fluorinated monoclinic ZrO2(001) with 7.5 bridging F/nm², after adsorption of 5.6 HF/nm², in-plane supercell area: 1.07 nm2 by HSE06//r2SCAN+rVV10 (remark: a rebuilt layer, which a real surface needn't reach) → highest occupied state of the slab's upper half relative to the vacuum level -9.02 eV, LUMO level of the upper half of the slab relative to vacuum -3.50 eV
dissociation of cyclo[CH(O)CH2CH2CHCHCH2CH2CH]* into COD* and O* on the Ir(211) surface, cod: 1,5-cyclooctadiene by r2SCAN+rVV10//rev-vdW-DF2 (remark: not checked against measurements) → reaction energy at infinite separation of the adsorbed species -1.03 eV
gas-phase adduct of RhCl(CO) with CH4 preceding oxidative addition to form RhH(CH3)Cl(CO), triplet state by PW6B95-D3(BJ)//ωB97X-D3(BJ) (remark: not checked against measurements; a structure keeps a stray imaginary mode) → enthalpy change from the free reactants at 298 K -9.2 kJ/mol
(Ca, Hf)-codoped w-AlN with Ca on 8.33% and Hf on 8.33% of cation sites, (0001)-oriented film at -1% biaxial strain, single Al40Ca4Hf4N48 special quasirandom structure, monodomain by DFT (PBEsol) (remark: not checked against measurements) → C11 321 GPa, C12 145 GPa, C13 118 GPa, C33 289 GPa, C44 88 GPa
single Cu adatom on a 1-ML pseudomorphic Cu film on Ru(0001) by transition-state theory on r2SCAN+rVV10 (remark: not checked against measurements; the added element's arrangement is assumed) → jump rate per path along the easiest diffusion direction at 25 °C 8.1e+10 s⁻¹
isolated neutral Al–Ru atom pair, lowest state found, impact parameter b = 0, vs. Ecm by scalar-relativistic MP2 (remark: not checked against measurements; less sure, as one determinant describes the pair poorly) → r_min(E = 300 eV) 0.749 Å
bare α-Al2O3(1-102), recoil ejection of O from the surface, kick along the outward normal to the O atom, which has 3 O-Al bonds to the surface and is outermost, 1.22 nm² cell at 0 K by HSE06 on r2SCAN geometries (remark: not checked against measurements) → unrelaxed removal energy of neutral O (all atoms fixed) 9.17 eV
gaseous WCp(CO)(NO), name: carbonyl(cyclopentadienyl)(nitrosyl)tungsten by ωB97X-D3(BJ) (remark: a ground state's spin is unsure) → E_ZPE 2.771 eV